Pd3Ni4 in R-3m, no spin by RPBE (remark: doubtful) -> density of states N(E) averaged over approximately E$_F$ ± 0.4 eV 1.960 states/eV per atom
Al2 N1 V3 in P4$_1$32, cubic, (001) plane strained biaxially by +3% by r²SCAN -> density of states N(E) averaged over approximately E$_F$ ± 0.4 eV 0.587 states/eV per atom, ΔE vs. the undeformed cell 25.62 meV/atom, mean in-plane stress σ$_∥$ (positive = tensile) 11.10 GPa
ZrTi3Ge4Si4 in C2, +1% uniaxial strain along [001] by PBE -> density of states N(E) averaged over approximately E$_F$ ± 0.4 eV 0.380 states/eV per atom, ΔE vs. the undeformed cell 1.478 meV/atom, uniaxial stress (+ tensile, − compressive) 2.778 GPa
Mo5 N8 W3 in P$\bar{6}$m2, hexagonal, under 2 GPa pressure by PBEsol -> density of states N(E) averaged over approximately E$_F$ ± 0.4 eV 0.382 states/eV per atom
V5Si3 in P63/mcm by PBEsol -> density of states N(E) averaged over approximately E$_F$ ± 0.4 eV 0.939 states/eV per atom, spin polarization around the Fermi energy 0.28 %, maximum spin magnetic moment on a single atom 0.099 μ_B
C4 Nb5 Ti1 W2 in Pm, monoclinic, uniaxial [001] strain of +1.6%, laterally clamped by AM05 -> density of states N(E) averaged over approximately E$_F$ ± 0.4 eV 0.434 states/eV per atom, ΔE vs. the undeformed cell 4.718 meV/atom, uniaxial stress (+ tensile, − compressive) 7.158 GPa
C2 Ge5 Si5 Sn2 in R3m, rhombohedral, uniaxial [0001] strain of +2%, laterally clamped by PBE -> density of states N(E) averaged over approximately E$_F$ ± 0.4 eV 0.130 states/eV per atom, ΔE vs. the undeformed cell 4.376 meV/atom, uniaxial stress (+ tensile, − compressive) 3.427 GPa
B6 C6 La1 Y1 in R3m, rhombohedral by PBEsol -> density of states N(E) averaged over approximately E$_F$ ± 0.4 eV 0.199 states/eV per atom
iron(III) phosphide (FeP) in Pnma, orthorhombic, cell parameters taken from FeAs by PBEsol -> density of states N(E) averaged over approximately E$_F$ ± 0.4 eV 0.575 states/eV per atom, maximum spin magnetic moment on a single atom 1.187 μ_B [lab value: unstrained FeP (MnP type, Pnma): ordered moment = 0.41 μB (for Fe, double helix)]
Si3 Sn1 in P2$_1$/m, monoclinic by optB88-vdW -> density of states N(E) averaged over approximately E$_F$ ± 0.4 eV 0.100 states/eV per atom
As4 Mo3 Ta1 in Cmc2$_1$, orthorhombic, under +6.75% shear between [001] and [010] by vdW-DF-cx -> density of states N(E) averaged over approximately E$_F$ ± 0.4 eV 0.598 states/eV per atom
Ca2InGe in Fmmm, on the lattice of Ca2CdGe by vdW-DF-cx -> density of states N(E) averaged over approximately E$_F$ ± 0.4 eV 0.458 states/eV per atom
TaNb2P3 in P2/m by r2SCAN+rVV10 -> density of states N(E) averaged over approximately E$_F$ ± 0.4 eV 0.624 states/eV per atom
skutterudite LaRu$_4$P$_{12}$, (111) plane strained biaxially by -2.4% by r²SCAN -> density of states N(E) averaged over approximately E$_F$ ± 0.4 eV 0.188 states/eV per atom, ΔE vs. the undeformed cell 21.37 meV/atom, mean in-plane stress σ$_∥$ (positive = tensile) -9.502 GPa
Nb1 O4 Ta1 in P2$_1$/c, monoclinic, under 4 GPa pressure by r²SCAN -> density of states N(E) averaged over approximately E$_F$ ± 0.4 eV 0.691 states/eV per atom
Mo2 Te8 V1 W1 in Pm, monoclinic, (001) in-plane biaxial strain of +2.4%, no out-of-plane cell relaxation by r2SCAN+rVV10 -> density of states N(E) averaged over approximately E$_F$ ± 0.4 eV 0.397 states/eV per atom, ΔE vs. the undeformed cell 14.37 meV/atom, mean in-plane stress σ$_∥$ (positive = tensile) 3.704 GPa
Pt1 S5 Se3 W3 in P3m1, trigonal by r2SCAN+D3(BJ) -> density of states N(E) averaged over approximately E$_F$ ± 0.4 eV 0.217 states/eV per atom
N4 Ti1 Zr3 in Imma, orthorhombic by PBEsol -> density of states N(E) averaged over approximately E$_F$ ± 0.4 eV 0.376 states/eV per atom, total-energy difference E − E(ordered P4/mmm) -0.127 meV/atom
Ag3CdNiSe4 in P-43m, spins ferromagnetic by LAK -> density of states N(E) averaged over approximately E$_F$ ± 0.4 eV 0.609 states/eV per atom, spin polarization around the Fermi energy -19.61 %, maximum spin magnetic moment on a single atom 1.176 μ_B
ZnNi$_2$O$_4$ spinel by PBE -> density of states N(E) averaged over approximately E$_F$ ± 0.4 eV 0.519 states/eV per atom, maximum spin magnetic moment on a single atom 0.786 μ_B
Ru4CoNiAl6 in Cmmm by optB86b-vdW (remark: doubtful) -> density of states N(E) averaged over approximately E$_F$ ± 0.4 eV 0.509 states/eV per atom, spin polarization around the Fermi energy -11.47 %
O4 Ti1 V1 in Pmn2$_1$, orthorhombic, (001) plane strained biaxially by +1% by PBEsol -> density of states N(E) averaged over approximately E$_F$ ± 0.4 eV 0.357 states/eV per atom, spin polarization around the Fermi energy 88.72 %, maximum spin magnetic moment on a single atom 0.769 μ_B, ΔE vs. the undeformed cell 1.926 meV/atom, mean in-plane stress σ$_∥$ (positive = tensile) 3.184 GPa
Nb1 Se1 Te1 in P$\bar{6}$m2, hexagonal, P$\bar{6}$m2 ordering, 30% unlike pairs by r2SCAN+rVV10 (remark: doubtful) -> density of states N(E) averaged over approximately E$_F$ ± 0.4 eV 0.787 states/eV per atom
Co1 P1 W1 in Pnma, orthorhombic, under 12 GPa pressure by PBE+SOC -> density of states N(E) averaged over approximately E$_F$ ± 0.4 eV 0.613 states/eV per atom
W2MoReS8 in P3m1 by SCAN -> density of states N(E) averaged over approximately E$_F$ ± 0.4 eV 0.232 states/eV per atom
Cd2 Nb1 in Fddd, orthorhombic by PBE -> density of states N(E) averaged over approximately E$_F$ ± 0.4 eV 0.632 states/eV per atom
Ruddlesden–Popper Sr$_2$FeO$_3$F, (001) plane strained biaxially by -0.5% by r²SCAN (remark: doubtful) -> density of states N(E) averaged over approximately E$_F$ ± 0.4 eV 0.127 states/eV per atom, spin polarization around the Fermi energy -47.92 %
Ti3VSi8 in Amm2 by r²SCAN -> density of states N(E) averaged over approximately E$_F$ ± 0.4 eV 0.334 states/eV per atom
Ge1 Pt2 in Pnma, orthorhombic, cell parameters taken from Co$_2$Ge by PW91 -> density of states N(E) averaged over approximately E$_F$ ± 0.4 eV 0.316 states/eV per atom
Hf5NbN6 in C2/m, +2% uniaxial strain along [100], other dimensions held by PBEsol -> density of states N(E) averaged over approximately E$_F$ ± 0.4 eV 0.316 states/eV per atom, ΔE vs. the undeformed cell 7.195 meV/atom, uniaxial stress (+ tensile, − compressive) 10.28 GPa
Co1 Ni3 Si8 in Pm$\bar{3}$m, cubic, (001) plane strained biaxially by +0.5% by PBE (remark: doubtful) -> density of states N(E) averaged over approximately E$_F$ ± 0.4 eV 0.191 states/eV per atom
Ga6 Ir6 Mg1 in P6/mmm, hexagonal, under 16 GPa pressure by LDA -> density of states N(E) averaged over approximately E$_F$ ± 0.4 eV 0.577 states/eV per atom